Calculated properties

With a mean-field microkinetic model on RPBE//rev-vdW-DF2 (worse than guessing on published processes), we obtain for the Rh(EtCp)(chd)/purge/O<sub>2</sub>/purge/H<sub>2</sub>/purge sequence for thermal ALD of Rh on Rh(111) (doses: 10 Pa for 2 s then 100 Pa for 10 s then 100 Pa for 10 s, with 5 s purges, chd: 1,3-cyclohexadiene) (remark: this model missed its lab check; the model has no sink for the precursor's carbon, so any that stays limits growth; no growth of Rh; that may be false, as this functional puts deposition too far uphill) a net Rh GPC at 100 °C of 0.00 atoms/nm², a net Rh GPC at 200 °C of 0.00 atoms/nm² and a net Rh GPC at 300 °C of 0.00 atoms/nm².